{"compound": "[Al(NMe2)3]2 adsorbed on bare Cu(111)", "system": "associative (non-dissociative) adsorption at 0.67 nm⁻²", "method": "rev-vdW-DF2", "closest bonding distance of adsorbate N to surface Cu [Å]": 2.27}